formula  space group  system  theory  remark  result
SnGe2SiC2  P1, #1  -  MACE-MPA-0 (machine-learned potential)  doubtful: it relaxed to a cell whose proportions differ from the given one's by over 8%  transverse elastic wave velocity in the polycrystal 2.344 km s⁻¹; Debye temperature from elastic constants 307.8 K
WMo3S4Se2Te2  P3m1, #156  neutral molybdenum monovacancy (next to 6 Te), 36-atom supercell  vdW-DF2  -  calculated HOMO-LUMO gap 0.000 eV
CrNi5Zn4  P4/mmm, #123  (110) surface, 5.5 Å thick  HSE  doubtful: the cells may be in different spin or electronic states, so their differences needn't come from the stated change  electronic DOS in a window of about ±0.2 eV centered on the Fermi energy 0.272 states/eV per atom
Bi3SbO2S4  Cm, #8  -  r²SCAN  -  V/N 24 Å³ per atom
In4GaTe3Se2  R-3m, #166  (11-20) surface, 4.2 Å thick  GGA-PBEsol  -  work function φ 4.6 eV
TaMoSi  Pnma, #62  (001) surface, 8.0 Å thick  DFT-LDA  doubtful: it includes the strain energy of another functional's geometry  specific surface energy 2.8 J/m²
MoNi2Si3  Pmc21, #26  iron replacing molybdenum, 1 out of 4  DFT-LDA  -  electronic DOS in a window of about ±0.4 eV centered on the Fermi energy 0.347 states/eV per atom; electron spin polarization in an energy window around EF 3.60 %; total spin moment per cell 1.081 μ_B; maximum site-projected spin moment 0.868 μ_B
VSiTe  P4/nmm, #129  sheet, 1 monolayer  HSE06+D3(BJ)  -  electronic DOS in a window of about ±0.2 eV centered on the Fermi energy 0.387 states/eV per atom